Compound & Space group & Case & Method & Remark & Result \\
\hline
quartz (silicon(IV) oxide) & P3$_{2}$21, no. 154 & Pb-on-Si substitution, chemical potentials referenced to the elemental phases & rev-vdW-DF2 with HSE06 band edges & not converged with the cell's size; not checked against measurements & formation energy with Fermi level in mid gap 7.52 eV; most stable charge with Fermi level in mid gap 0.00 e \\
interstitial H near the Si(001)/HfO$_{2}$ interface & - & 0.9 Å into the Si from interface 1, the upper (001) face of Si against HfO2, bonded to 1 O at charge +1, bonded to 1 Si at charge -1 & HSE06 & one site in one model; one charge is only metastable; this method missed its lab check; includes rebonding & mass-weighted displacement ΔQ between the charge states (0/-1) 10.5 amu^½ Å \\
elemental tantalum & Im$\bar{3}$m, no. 229 & $\mathrm{O_{i}}$ diffusion, path: the lowest for long-range travel & PBEsol & - & migration barrier 1.03 eV \\
clean Cu(111) surface & - & C atom (bonded to 3 H and P; one of 3 alike) of intact adsorbed PMe3, adsorbed at a surface density of 1.14 × 10¹⁴ per cm² & RPBE ΔSCF on r2SCAN+rVV10 geometries & its lab check passed, but had no case like this; the hole is probably overscreened in this small cell & core-level C 1s binding energy (from the Fermi level, calibrated to one measured line) 284.94 eV \\
an isolated pair of neutral Sr and In atoms & - & lowest electronic state found, spin-unrestricted & scalar-relativistic r2SCAN & - & expectation value of S² (0.3 Å apart) 0.78; expectation value of S² (0.35 Å apart) 3.78; expectation value of S² (0.4 Å apart) 3.75; expectation value of S² (0.45 Å apart) 8.76; expectation value of S² (0.5 Å apart) 3.76; expectation value of S² (0.6 Å apart) 8.75 \\
gaseous TaCl2(OEt)⁻ & - & doublet, anion of: dichloro(ethoxo)tantalum & ωB97X-D3(BJ) & - & highest Hirshfeld spin population on one Cl atom 0.07; Hirshfeld spin population on the ethoxo ligand 0.00 \\
gaseous ScBr3 & - & - & PBE0-D3(BJ) & - & Sc-Br distance (centre to ligand) 2.417 Å; intrinsic atomic orbital charge on the central Sc 1.23 e; Bader charge on the central Sc 1.93 e \\
P at the Σ7 (21-30)[0001] symmetric tilt grain boundary in hcp Ru & - & one solute atom per 0.61 nm² & RPBE & the same calculation in r2SCAN missed its lab check & segregation energy from a substitutional site in bulk Ru (negative if bound) (most stable site) -2.04 eV \\
B-site As substitutional in a freestanding hexagonal BN sheet & - & - & r2SCAN+rVV10 & depends on the cell's size; not checked against measurements & formation energy when neutral (from solid As and α-B) 4.05 eV \\
substitutional S atom in the top layer of W(110) & - & sulfur relaxes away from the ideal site & rev-vdW-DF2 & metastable, as the impurity lies lower away from the site & height of S above the clean surface's top atoms 1.23 Å; displacement of S from the lattice site 1.72 Å; distance from S to the nearest W 2.40 Å; Bader charge of S -0.84 e; largest displacement of a host atom 0.10 Å \\
isolated neutral Na–Ge atom pair & - & lowest electronic state found, head-on collision, vs. center-of-mass energy & scalar-relativistic r2SCAN & not checked against measurements & distance of closest approach (at 1 eV) 1.910 Å; distance of closest approach (at 3 eV) 1.740 Å; distance of closest approach (at 10 eV) 1.441 Å; distance of closest approach (at 30 eV) 1.146 Å; distance of closest approach (at 100 eV) 0.880 Å; distance of closest approach (at 300 eV) 0.665 Å \\
CF$_{3}$C(O)CC(CF$_{3}$)O* fragmentation step giving CC(CF$_{3}$)O* + CF$_{3}$CO* on an Rh(111) slab & - & - & rev-vdW-DF2 & - & C-C distance in the transition state (breaking bond) 1.95 Å; magnitude of the transition state's imaginary frequency (rigid slab) 354 cm-1; net Bader charge on the adsorbate in the transition state -1.08 e; zero-point correction to the forward barrier -0.09 eV \\